Calculated properties

r²SCAN gives TiSnO$_{4}$ (space group Cmmm) an electronic permittivity by r2SCAN of 5.24.
r²SCAN predicts that Lu$_{2}$In (space group P6$_{3}$/mmc) has a shear modulus of 36 GPa and a Young's modulus of 91 GPa.
r²SCAN gives the (21$\bar{3}$1) LuAgGe surface (space group P$\bar{6}$2m) a surface energy of 1.40 J/m2.
r²SCAN gives MgZn$_{2}$S$_{3}$ (space group Cc) a formation energy of -1.19 eV/atom.